Computed values

crystal & symmetry & system & functional & remark & result & experimental value \\
\hline
monoclinic O2Zr & - & copper-for-zirconium substitution & DD-RSH-CAM & less sure for a partly filled d or f shell; this method missed its lab check & donor level (+/0) above E_v 1.92 eV; donor level (+/0) below E_c 4.37 eV; transition level (0/2-) above E_v 1.97 eV; transition level (0/2-) below E_c 4.32 eV; triple acceptor level (2-/3-) above E_v 5.59 eV; triple acceptor level (2-/3-) below E_c 0.70 eV & - \\
cubic Y2O3 & Ia-3 & interstitial W & G₀W₀@r²SCAN + r²SCAN relaxation energies & a lower state may be missing; spin-orbit coupling matters here, and is left out; less sure for a partly filled d or f shell; an unsure finite-size correction; the host's gap may be too narrow; not converged with the cell's size; not checked against measurements & transition level (6+/5+) above E_v 1.67 eV & - \\
free-standing InSe monolayer with an Se adatom & - & - & r²SCAN+rVV10 & the same atoms are lower as another defect; such values missed their lab check & double donor level (2+/+) above E_v -0.81 eV; double donor level (2+/+) below E_c 2.88 eV; position of the +2/+1 defect transition level relative to E_vac -7.08 eV; donor level (+/0) above E_v 0.00 eV; donor level (+/0) below E_c 2.08 eV; position of the +1/0 defect transition level relative to E_vac -6.27 eV & - \\
Ni substitutional at the Se site of freestanding single-layer 2H-MoSe2 & - & - & hybrid DFT (HSE06) & the defect holds the carrier little better than the perfect sheet does; such values missed their lab check & double acceptor level (-/2-) above E_v 2.47 eV; double acceptor level (-/2-) below E_c -0.49 eV; position of the -1/-2 defect transition level relative to E_vac -3.25 eV & - \\
3C-CSi & F-43m & phosphorus interstitial & hybrid DFT (HSE06) & a lower state may be missing; this method missed its lab check & donor level (+/0) above E_v 1.84 eV; donor level (+/0) below E_c 0.39 eV & - \\
diamond-cubic Ge & Fd-3m & vacancy of Ge, in its lowest form at each charge & hybrid DFT (HSE06) & the spin is unsure & acceptor level (0/-) above E_v 0.16 eV; pressure coefficient of ε(0/-1) − E_V 33 meV/GPa; pressure dependence of the (0/-1) level depth below E_C, d(E_C − E_T)/dP 18 meV/GPa & - \\
wurtzite AlN & P63mc & Ge on Al's site next to interstitial H, in its lowest form at each charge & hybrid DFT (HSE06) & the pair may not be bound; not checked against measurements & transition level (2+/0) above E_v 2.69 eV; pressure coefficient of ε(+2/0) − E_V -8 meV/GPa; pressure dependence of the (+2/0) level depth below E_C, d(E_C − E_T)/dP 52 meV/GPa & - \\
ordered Sc0.125Al0.875N & Cm & tantalum interstitial, atomically ordered alloy & G₀W₀@r²SCAN + r²SCAN relaxation energies & a lower state may be missing; spin-orbit coupling matters here, and is left out; less sure for a partly filled d or f shell; an unsure finite-size correction; the host's gap may be too narrow; not converged with the cell's size; not checked against measurements & transition level (5+/4+) above E_v 1.57 eV & - \\
bixbyite In2O3 & Ia-3 & molybdenum-for-indium substitution, at the In site with 6 O neighbors (average distance 2.19 Å), spin moment 1 μB in the +2 charge state and 2 μB in the +1 charge state, with the +2 charge state in a metastable structure & HISS & this method missed its lab check & double donor level (2+/+) above E_v 2.39 eV; double donor level (2+/+) below E_c 1.15 eV & - \\
c-Si & - & substitutional molybdenum dopant, ground-state configuration in each charge state & hybrid DFT (HSE06) & - & acceptor level (0/-) above E_v 1.10 eV; pressure coefficient of ε(0/-1) − E_V -11 meV/GPa; pressure dependence of the (0/-1) level depth below E_C, d(E_C − E_T)/dP -7 meV/GPa & Si (Fd-3m): defect level above the valence band = 0.3 eV (for Mo, acceptor) \\
zinc blende AsGa & F-43m & oxygen interstitial, ground-state configuration in each charge state & DD-r²SCAN & - & transition level (0/2-) above E_v 1.19 eV; pressure coefficient of ε(0/-2) − E_V -17 meV/GPa; pressure dependence of the (0/-2) level depth below E_C, d(E_C − E_T)/dP 130 meV/GPa & - \\
zinc blende AlAs & F-43m & carbon-for-arsenic substitution adjacent to a hydrogen interstitial, ground-state configuration in each charge state & DD-r²SCAN & not checked against measurements & transition level (0/2-) above E_v 1.72 eV; pressure coefficient of ε(0/-2) − E_V -33 meV/GPa; pressure dependence of the (0/-2) level depth below E_C, d(E_C − E_T)/dP 15 meV/GPa & - \\
InGaZnO4 & P2/m & Li on Zn's site next to interstitial H, with its cations ordered, in its lowest form at each charge & hybrid DFT (HSE06) & not checked against measurements & donor level (+/0) above E_v 0.19 eV; pressure coefficient of ε(+1/0) − E_V -21 meV/GPa; pressure dependence of the (+1/0) level depth below E_C, d(E_C − E_T)/dP 44 meV/GPa & - \\
amorphous Si3N4 with one added Tl atom & - & lowest-energy site per supercell, averaged over supercells & DFT (r2SCAN) & not checked against measurements; a learned potential made the glass; charge or spin leaves the guest in some cells; the guest binds to a flaw of the glass in some cells; inside a band & triple donor level (3+/2+) above E_v -0.34 eV & - \\
an extra Cu atom in hydrogenated amorphous silicon nitride (SiN:H) with 20% H & - & mean over cells' lowest sites & DFT (r2SCAN) & not checked against measurements; the glass is a bond-switching model; the guest binds to a flaw of the glass in some cells; inside a band & double donor level (2+/+) above E_v -0.07 eV & - \\
alpha-GeSe & - & zirconium-for-germanium substitution & G₀W₀@r²SCAN + r²SCAN+rVV10 relaxation energies & less sure for a partly filled d or f shell; not converged with the cell's size; not checked against measurements & double donor level (2+/+) above E_v 0.67 eV & - \\
α-quartz GeO2 & P3_121 & ruthenium interstitial & G₀W₀@r²SCAN + r²SCAN relaxation energies & a lower state may be missing; less sure for a partly filled d or f shell; the host's gap may be too narrow; not converged with the cell's size; not checked against measurements & donor level (+/0) above E_v 4.42 eV & - \\
ordered Hf0.5Zr0.5O2 & P2_1 & bismuth-for-zirconium substitution, atomically ordered alloy & DD-RSH-CAM & spin-orbit coupling matters here, and is left out; this method missed its lab check & transition level (+/-) above E_v 2.65 eV; transition level (+/-) below E_c 4.09 eV & - \\
molybdenite (MoS2) & P6_3/mmc & gadolinium-for-molybdenum substitution & DD-RSH-CAM & a charge may not be stable; this method missed its lab check; 4f levels left out & triple acceptor level (2-/3-) above E_v 1.43 eV; triple acceptor level (2-/3-) below E_c 0.04 eV & - \\
corundum (Al2O3) & - & copper interstitial, ground-state configuration in each charge state & DD-r²SCAN & not checked against measurements & double donor level (2+/+) above E_v 4.13 eV; pressure coefficient of ε(+2/+1) − E_V -8 meV/GPa; pressure dependence of the (+2/+1) level depth below E_C, d(E_C − E_T)/dP 58 meV/GPa & - \\
an adatom of Co on free-standing monolayer 2H-WS2 & - & - & rev-vdW-DF2 & such values missed their lab check & donor level (+/0) above E_v 0.30 eV; donor level (+/0) below E_c 1.56 eV; position of the +1/0 defect transition level relative to E_vac -5.62 eV; acceptor level (0/-) above E_v 1.37 eV; acceptor level (0/-) below E_c 0.49 eV; position of the 0/-1 defect transition level relative to E_vac -4.56 eV & - \\
monoclinic HfO2 & P2_1/c & cadmium-for-hafnium substitution, spin-polarized, total moment 0 μB at charge state 0 and 1 μB at charge state -1 & hybrid DFT (HSE06) & one charge is never the lowest (negative U) & acceptor level (0/-) above E_v 1.52 eV; acceptor level (0/-) below E_c 4.20 eV & - \\
ordered Ga0.125Al0.875N & Cm & carbon-for-gallium substitution, atomically ordered alloy & G₀W₀@r²SCAN + r²SCAN relaxation energies & a charge may not be stable; the host's gap may be too narrow; not converged with the cell's size; not checked against measurements & acceptor level (0/-) above E_v 4.24 eV & - \\
C & Fd-3m & boron interstitial & G₀W₀@r²SCAN + r²SCAN relaxation energies & a lower state may be missing; the guest may have taken a host atom's site; the host's gap may be too narrow; not converged with the cell's size; not checked against measurements & donor level (+/0) above E_v 1.57 eV & - \\